Within r²SCAN, trigonal CdHg2ZnS4 (space group P3m1) (on the lattice of MgHg2ZnS4) is found to have a calculated smallest direct gap of 0.634 eV. Within MN15, monoclinic Cu2Ga2Te3S (space group C2) is found to have a calculated smallest direct gap of 2.900 eV. Within HSE06, orthorhombic ZnAgAsO4 (space group Cmcm) is found to have a calculated smallest direct gap of 3.257 eV. Within GFN1-xTB (tight binding), rhombohedral GeC (space group R3m) is found to have a calculated smallest direct gap of 3.019 eV. As measured, Al2O3 (α (sapphire), R-3c) has a band gap of 8.8 eV. Within GW (G0W0 from PBEsol), monoclinic Al2O3 (space group C2/m) is found to have a calculated smallest direct gap of 7.240 eV. Within r²SCAN, cubic BeZn3Se4 (space group P-43m) is found to have a calculated smallest direct gap of 2.484 eV. In the lab, AgAlSe2 (chalcopyrite, I-42d) at ambient pressure shows a band gap of 2.55 eV. Within r²SCAN, chalcopyrite AgAlSe2 (space group I-42d) (at 0.5 GPa) is found to have a calculated smallest direct gap of 1.811 eV. Within r²SCAN0, monoclinic Ca2AlGeP (space group P2_1/m) is found to have a calculated smallest direct gap of 1.304 eV. Experiment gives unstrained CaO (NaCl type, Fm-3m) a smallest direct gap of 6.88 eV (single crystal, 2 K, direct gap at X point). CaO (+1.5% shear strain between [110] and [001]) was studied in HSE06, where its calculated smallest direct gap equals 5.655 eV. Within PBEsol, B5Bi2As2Sb (space group R3m) (+2% biaxial strain in the (0001) plane) is found to have a calculated smallest direct gap of 0.196 eV. Within PBE0-1/3, orthorhombic InAl2P2Sb (space group Imm2) is found to have a calculated smallest direct gap of 2.096 eV. SiBr2Cl (space group C2/m) (at 1.5 GPa) was studied in GLLB-SC, where its calculated smallest direct gap equals 6.822 eV.